DFT results

A neutral Zn vacancy in Sn2ZnO3 in Pmn21 (24-atom cell, from the pure elements) was studied in rVV10, where its formation energy E_f equals 2.74 eV.
HfVO4 in Pmc21 was studied in DFT (LDA), where its magnetic moment equals 0.16 Bohr magnetons per atom.